First-principles data

We ran r²SCAN+rVV10 on a surface Si atom (bonded to 3 Si, and to C of the adsorbate; 1.1 Å below the adsorbate-free surface's top heavy atom; one of 2 alike) beside reacted InMe3 (split into CH3In (on Si) and 2 × CH3 (on Si)) on (2×2) adatom and rest-atom reconstruction of bare Si(111) (at a coverage of 0.65/nm²) (remark: the real surface's full reconstruction is left out; other products may be lower) and found that its shortest bond length Si-Si is 2.37 Å, its longest bond length Si-Si is 2.40 Å and its bond length Si-C (to the adsorbate) is 1.89 Å.